O-covered Mo(110) (0.50 ML, threefold sites, 2×1), intact adsorbed 3-hexyne, at a coverage of 0.89/nm²
functional: r2SCAN on r2SCAN+rVV10 geometries
remark: a bond of the surface opens
post-adsorption work function φ: 4.53 eV

L12 LaSn₃ (space group No. 221)
functional: r2SCAN (VASP)
remark: not checked against measurements; the lattice has imaginary phonons at 295 K in one or more functionals
ballistic conductance per unit area across the (001) plane: 0.834 ×10¹⁵ S/m²
ballistic conductance per unit area across the (110) plane: 0.755 ×10¹⁵ S/m²
ballistic conductance per unit area across the (111) plane: 0.704 ×10¹⁵ S/m²
orientation-averaged ballistic conductance per unit area: 0.823 ×10¹⁵ S/m²

Pca2₁ ZrO₂ with 18.8% Sb on cation sites, compensated by vacancies on 4.69% of O sites, stress-free, one Zr₂₆Sb₆O₆₁ SQS, monodomain, 1 = long axis, 3 = polarization direction with fluorite as the nonpolar reference
functional: PBEsol
remark: not checked against measurements
elastic stiffness C44: 69 GPa
elastic stiffness C55: 53 GPa
elastic stiffness C66: 86 GPa

wurtzite GaN alloyed with Sc at 8.33% of the cation sites, (0001) layer under equibiaxial strain of -3%, one Ga₄₄Sc₄N₄₈ special quasi-random cell, domain-wall-free polarity inversion through the h-BN-like layered structure
functional: HSE06 on r2SCAN+rVV10 geometries
remark: not checked against measurements
barrier height for polarization switching: 633.0 meV per formula unit

(100)-oriented Si₀.₅Ge₀.₅ in the 2×1 dimer reconstruction with one chemisorbed H at every dimer atom, Cl atom (bonded to Hf; one of 4 alike) of intact adsorbed HfCl4, at a coverage of 0.82/nm²
functional: r2SCAN+rVV10
remark: one random arrangement of the alloy
chlorine–hafnium bond length: 2.31 Å
height above the topmost non-hydrogen atom of the adsorbate-free surface: 4.2 Å

α-quartz SiO2 (space group P3221), Hf on Si's site next to interstitial H, net spin 0 μB at charge +1 and 1 μB at charge 0
functional: HISS
remark: one charge is never the lowest (negative U); such values missed their lab check
emission FWHM at 0 K for electron capture in charge state +1: 0.58 eV
PL FWHM (0 K, hole capture, initial charge 0): 0.68 eV

subsurface interstitial N under the Cu(100) surface, 1.7 N atoms/nm², most stable site 2.15 to 4.3 Å deep
functional: BEEF-vdW on rescaled rev-vdW-DF2 geometries
remark: the same calculation in rev-vdW-DF2 missed its lab check on pure metals
formation energy of absorbed N from gas-phase NH₃ with 3/2 H₂(g) as by-product (negative means exothermic): 2.84 eV
energy referenced to nitrogen adsorbed on the surface: 1.19 eV

gas-phase dissociative electron attachment e⁻ + SiCl(NMe2)2 → SiCl(NMe2) + NMe2⁻
functional: B2GP-PLYP-D3(BJ)//ωB97X-D3(BJ)
remark: not checked against measurements
thermochemical onset at 0 K: 1.50 eV

wurtzite AlN co-doped with Zn (8.33% of cation sites) and Zr (8.33% of cation sites), (0001) film, biaxial strain ε = +2%, one Al₄₀Zn₄Zr₄N₄₈ quasirandom cell, no domain walls
functional: LDA
remark: the same calculation in r2SCAN+rVV10 missed its lab check
effective piezoelectric coefficient d33,f of a clamped film along the film normal: 9.78 pm/V

gas-phase ion-pair formation e⁻ + AlEt → Al⁺ + C2H5⁻ + e⁻
functional: CCSD(T)//ωB97X-D3(BJ)
remark: not checked against measurements
thermochemical onset at 0 K: 8.96 eV

amorphous hydrogenated silicon nitride (SiN:H) with 20 atomic percent hydrogen (simulation cell Si₄₄N₆₂H₂₆), reaction Si-H + HF → Si-F + H2 of one molecule with one Si-H bond, cleavage of one 1.48 Å bond chosen for a low-lying transition state, the Si under attack having one H neighbor at 1.48 Å and three N at 1.71, 1.76 and 1.79 Å, the leaving H bonded to 1 Si
functional: rev-vdW-DF2 on r2SCAN+rVV10 geometries
remark: barely checked against measurements; the glass is a bond-switching model; other bonds change too; probably about 0.2 eV too low, to judge by coupled cluster on molecules; the highest of 2 saddles; a higher saddle may lie on the way
relative TS energy ΔETS (w.r.t. the gas-phase reactant and guest-free glass): 0.70 eV
E_act with respect to the molecule's most favorable state next to the bond: 1.59 eV

Si3≡Si• center with its central Si replaced by Sb near the interface between HfO₂ and Si(001), 0.7 Å from the bottom HfO₂/Si(001) interface (interface 2), on the Si side
functional: HSE06
remark: one site in one model; shallow levels aren't counted
stable charge state throughout the Si band gap: 0.00 e

MoCl5 adsorbed on bare monoclinic WO3(001), coverage 0.92 per nm², intact
functional: RPBE-D3//r2SCAN+rVV10
remark: not checked against measurements
energy of adsorption, negative when adsorption is favorable: -0.92 eV

Ru in place of one Si atom 3.1 Å below the Si-terminated PtSi(011) surface, axes b < a < c
functional: r2SCAN+rVV10 on rescaled rev-vdW-DF2 geometries
remark: the same calculation in rev-vdW-DF2 missed its lab check on pure metals
Ru-for-Si substitution energy vs. solid ruthenium and silicon: 2.52 eV
ΔE_seg (this site minus the equivalent site at 5.1 Å depth): -0.13 eV

Rh (space group Fm-3m), Ge on Rh's site at the 1/2⟨110⟩ 60° dislocation, Burgers vector 1/2⟨110⟩, line along ⟨110⟩, glide plane (111), one defect per 8.0 Å of line
functional: PBEsol
nearest-neighbor distance of Ge at the dislocation core: 2.5 Å
Loewdin partial charge of the germanium atom at the dislocation core: -0.35 e
separation between the most favourable binding site and the centre of the dislocation core: 3.0 Å
excess Voronoi volume of its most stable site in the clean dislocation core: -2.5 %

bare Co(0001), surface Co atom (bonded to 9 Co, and to N of the adsorbate; 0.2 Å above the adsorbate-free surface's top heavy atom; one of 2 alike) beside the adsorbed product of the step SiMe3* → SiMe2* + Me* (earlier: SiMe3(NMe2) dissociates at its bond to NMe2), coverage 1.19 per nm²
functional: r2SCAN+rVV10
remark: the product may have lower forms
minimum Co–Co bond length: 2.45 Å
upper end of the Co–Co bond-length range: 2.56 Å
Co–N bond length to the adsorbate: 2.02 Å

free pair of neutral cobalt and hafnium atoms, vs. Ecm, classical scattering on the repulsive part of V(r), lowest state found
functional: scalar-relativistic r2SCAN
remark: not checked against measurements
momentum-transfer cross section at 100 eV: 3.82 Å²
momentum-transfer cross section at 300 eV: 2.56 Å²
momentum-transfer cross section at 1000 eV: 1.52 Å²
momentum-transfer cross section at 3000 eV: 0.851 Å²

wurtzite GaN co-doped with Sr (4.17% of cation sites) and Hf (4.17% of cation sites), σ = 0, single SQS configuration, Ga₄₄Sr₂Hf₂N₄₈
functional: r2SCAN+rVV10
mean BEC of N perpendicular to c: -2.68 e
mean Z*∥(N), parallel to c: -2.83 e

gas-phase reaction HfF3(OH) → HfF2(OH) + F
functional: a collision-limit estimate on r2SCAN-D4//PBE0-D3(BJ)
remark: not checked against measurements
log10(k∞,max/s⁻¹) at 200 °C: -55.7
log10(k∞,max/s⁻¹) at 300 °C: -43.0
log10(k∞,max/s⁻¹) at 400 °C: -34.1

clean Ru(0001) surface, reaction [C4H9S]* + AlCl3 → Cl* + [C4H9S]AlCl2 at a full inhibitor layer of butanethiol (bound by BuSH → C4H9S* + ½ H2; 5.7 per nm²), 10 Pa gas pressure, 1.57 nm² cell
functional: transition-state theory on rev-vdW-DF2//r2SCAN+rVV10
remark: not checked against measurements; from a constrained structure, not a true saddle; the separated products may be too high; the top may be a constrained point on the way into the layer; with estimated vibrations
log10 of the net rate per site in s⁻¹ at 150 °C, ignoring competing reactions: -21.2
log10 of the net rate per site in s⁻¹ at 250 °C, ignoring competing reactions: -17.1
log10 of the net rate per site in s⁻¹ at 350 °C, ignoring competing reactions: -14.3

palladium (111) surface
functional: r2SCAN+rVV10
remark: the slab's magnetism may be an artefact
E_vac − EF: 5.3 eV

gas-phase dissociative electron attachment e⁻ + GaMe2(dmae) → GaMe(dmae)⁻ + CH3, dmae: 2-dimethylaminoethoxo
functional: r2SCAN-D4//ωB97X-D3(BJ)
remark: not checked against measurements
thermochemical onset at 0 K: 2.25 eV

gas-phase reaction CF3C(O)CCOH → OHCCCO + CF3
functional: a collision-limit estimate on r2SCAN-D4//PBE0-D3(BJ) with Lindemann falloff
remark: not checked against measurements
log10 of an upper bound on the rate constant in s⁻¹ at 300 °C, in 100 Pa of N₂: -3.5

tetragonal (P42/nmc) Hf0.5Zr0.5O2 with P on 12.5% of the cation sites and compensating vacancies on 3.12% of the cation sites, stress-free, one quasi-random Zr14Hf13P4O64 cell
functional: r2SCAN
remark: the same calculation in r2SCAN+rVV10 missed its lab check; the tetragonal cell is distorted, and is tetragonal only on average
tr(ε^S)/3 (static, relative): 28.0
lowest principal static dielectric constant at constant strain: 20.1
intermediate principal static κ at fixed strain: 30.7
largest eigenvalue of the static dielectric tensor at fixed strain: 33.1